Computed values

r2SCAN predicts that Ge_Al in Pt2CuAl (space group P4/mmm, #123) (sublattice concentration 1/8) has a substitution energy of 1.82 eV.

r2SCAN predicts that Nb_Ge (site 2 of 2) in ZrGe3O8 (space group Immm, #71) (sublattice concentration 1/6) has a substitution energy of -2.89 eV.

LDA gives Zn_Ga in gallium phosphide (space group P3m1, #156) (sublattice concentration 1/18) (remark: doubtful: it includes the strain energy of another functional's geometry) a substitution energy of 0.74 eV.

LDA gives Al_Si (site 3 of 6) in ordered Si0.5Ge0.5 (space group P1, #1) (sublattice concentration 1/12) (remark: doubtful: it includes the strain energy of another functional's geometry) a substitution energy of 0.64 eV.

r2SCAN predicts that Pt substituting for Ni in C15 LaNi2 (space group Fd-3m) (1 in 16) has a substitution energy of -1.55 eV.

PBE predicts that Ba_Sr in Sr2ZrSnO6 (space group I4/m, #87) (sublattice concentration 1/6) (remark: doubtful: it includes the strain energy of another functional's geometry) has a substitution energy of 0.08 eV.

PBE gives Pb substituting for In (site 1 of 2) in InGa2N3 (space group P3m1) (1 in 6) (remark: doubtful: it includes the strain energy of another functional's geometry) a substitution energy of 2.12 eV.

PBEsol gives S_P (next to 6 Nb) in TaNb5As3P3 (space group C2, #5) (sublattice concentration 1/9) a substitution energy of -0.29 eV.

r2SCAN gives P_O in stishovite (silica) (sublattice concentration 1/16) (remark: doubtful) a substitution energy of 10.27 eV.

rev-vdW-DF2 gives Zr_Hf in HfSnS4 (space group P3m1, #156) (sublattice concentration 1/4) a substitution energy of 0.05 eV.

PBEsol predicts that Si_Ga in Ga2Al5As7 (space group P1, #1) (sublattice concentration 1/4) (remark: doubtful) has a substitution energy of 1.41 eV.

r2SCAN predicts that Pd_Ni in NiFe (space group R-3m, #166) (sublattice concentration 1/16) (remark: doubtful: it includes the strain energy of another functional's geometry) has a substitution energy of 0.05 eV.

r2SCAN predicts that Hf_Ti in ZrTi2N3 (space group I4/mmm, #139) (sublattice concentration 1/10) has a substitution energy of 0.00 eV.

MACE-MPA-0+D3(BJ) (machine-learned potential) predicts that Sr_Na (9-fold site) in Na6S5O (space group P3, #143) (sublattice concentration 1/18) has a substitution energy of -1.86 eV.

r2SCAN predicts that Ti substituting for In in InAl3N4 (space group P3m1) (1 in 4) (remark: doubtful: it includes the strain energy of another functional's geometry) has a substitution energy of -2.91 eV.

PBE predicts that Hg_Cd (site 2 of 2) in CdAlGaS4 (space group P2, #3) (sublattice concentration 1/4) has a substitution energy of 1.04 eV.

PET-OMat-S (machine-learned potential) predicts that Sc_In in InRu (space group Pm-3m, #221) (sublattice concentration 1/16) has a substitution energy of -1.74 eV.

PET-OMAD-S (machine-learned potential) predicts that Zn_Ga (next to 4 As) in Ga2AlNAs2 (space group Imm2, #44) (sublattice concentration 1/10) has a substitution energy of 0.55 eV.

PBEsol predicts that Ga_Pb in Sn2PbSi (space group P2_1/m, #11) (sublattice concentration 1/8) has a substitution energy of -0.47 eV.

r2SCAN gives Sb_W (site 2 of 2) in NbW2MoSe8 (space group P3m1, #156) (sublattice concentration 1/8) (remark: doubtful: it includes the strain energy of another functional's geometry) a substitution energy of 4.40 eV.

PBE gives F_O (next to 1 Hf and 1 Zr) in ordered Hf0.25Zr0.75O2 (space group I-42m, #121) (sublattice concentration 1/16) a substitution energy of 0.80 eV.

PBE gives Cd_Cu in cuprite cuprous oxide (sublattice concentration 1/16) (remark: doubtful: it includes the strain energy of another functional's geometry) a substitution energy of 0.22 eV.

PBE predicts that a vanadium atom occupying a molybdenum lattice site in TaMoS4 (space group P-6m2, #187) (-1.2% biaxial strain in the (0001) plane, 1/4 doping) (remark: doubtful: it includes the strain energy of another functional's geometry) has a substitution energy of 0.06 eV.

PBEsol predicts that S_Sb in SrCuSb (space group P6_3/mmc, #194) (sublattice concentration 1/8) (remark: doubtful) has a substitution energy of -0.13 eV.

PBE+D4 gives Sb substituting for Mg (site 1 of 3) in Mg3PAs (space group Pm) (1 in 18) (remark: doubtful: it includes the strain energy of another functional's geometry) a substitution energy of 2.99 eV.

PET-OMat-S (machine-learned potential) predicts that Na_Mg in magnesium aluminate (space group I4_1/amd, #141) (sublattice concentration 1/4) has a substitution energy of 4.73 eV.

PBEsol predicts that Bi_Ge in KAlGeO4 (space group P31c, #159) (sublattice concentration 1/6) (remark: doubtful) has a substitution energy of 3.96 eV.

PET-OMAD-S+D3(BJ) (machine-learned potential) gives Cl_Se (site 1 of 2) in Sn3S2Se4 (space group P-3m1, #164) (sublattice concentration 1/16) (remark: doubtful: it relaxed to a cell whose proportions differ from the given one's by over 8%) a substitution energy of -1.12 eV.

r2SCAN predicts that Al substituting for Sn (site 1 of 3) in Sn3SiGe4 (space group Cm) (1 in 12) (remark: doubtful: it includes the strain energy of another functional's geometry) has a substitution energy of -0.05 eV.

PET-OMat-S+D3(BJ) (machine-learned potential) gives In_Al in layered hexagonal aluminum nitride (sublattice concentration 1/16) a substitution energy of 4.35 eV.

PET-MAD-S 1.6 (machine-learned potential) gives Hg_In (site 2 of 2) in In2Ga2AlSb5 (space group Cm, #8) (sublattice concentration 1/6) a substitution energy of 0.77 eV.

vdW-DF predicts that Sr_K in rhombohedral potassium niobate (space group R3m, #160) (sublattice concentration 1/7) (remark: doubtful: it includes the strain energy of another functional's geometry) has a substitution energy of -2.21 eV.